Calculated properties

r²SCAN+rVV10 gives a free-standing (100) slab of polar orthorhombic (Pca21) HfO2 with 6 cation layers (polar axis: c, supercell: 1×2 (51 Å²), surfaces: bare, defects per supercell: 2 Al_Hf + 1 V_O, dopant position: outermost cation layer) (remark: this method missed its lab check; the doped film is only metastable; the doped film is only metastable with the dopants in the middle) a segregation energy from the film's middle (negative if favorable) of -1.299 eV per Al. B3LYP-D4/C-PCM with no outer waters gives the [Cr(NO3)(H2O)5]2+ cation in aqueous media (octahedral, quartet, ligand bound by 1 O; ligand, in any protonation state: nitrate) a highest harmonic wavenumber of 3784 cm-1. CCSD(T)//ωB97X-D3(BJ) predicts that the gas-phase ion-pair formation e⁻ + SiH2ClI → SiH2I⁺ + Cl⁻ + e⁻ (remark: not checked against measurements) has a thermochemical threshold energy at 0 K of 8.64 eV. r2SCAN predicts that Fe3Al2Si4 in No. 63 (structure optimized with r2SCAN, axes chosen so that b > c > a) has a ballistic conductance per area (across the (111) plane) of 0.486 ×10¹⁵ S/m².